| Compound | Space group | Theory | Color coordinate L* | Colour parameter a* | Colour coordinate b* | C*<sub>ab</sub> |
|---|---|---|---|---|---|---|
| monoclinic CoZr<sub>2</sub> | C2/m, No. 12 | r²SCAN | 80 | 1 | 2 | 2 |